{"formula": "Ta18GaGe11", "sg": "C2", "case": "spin polarization neglected", "xc": "r²SCAN", "theoretical density [g/cm^3]": 13.88, "E_coh [eV atom⁻¹]": 6.63, "N(EF) [per eV per atom]": 0.542}
{"formula": "MnPt8Ga7Sn8", "sg": "F-43m", "xc": "r²SCAN", "theoretical density [g/cm^3]": 10.57, "decomposition energy (negative if stable) [meV per atom]": 2, "E_coh [eV atom⁻¹]": 4.48, "N(EF) [per eV per atom]": 0.36}
{"formula": "ZnBiSb", "sg": "I4/mmm", "case": "spin polarization neglected", "xc": "r²SCAN+rVV10", "theoretical density [g/cm^3]": 7.63, "E_coh [eV atom⁻¹]": 2.12, "N(EF) [per eV per atom]": 0.388}
{"formula": "AgCdInPo3", "sg": "Cm", "xc": "r²SCAN+rVV10", "theoretical density [g/cm^3]": 7.19, "E_coh [eV atom⁻¹]": 2.59, "N(EF) [per eV per atom]": 0.01}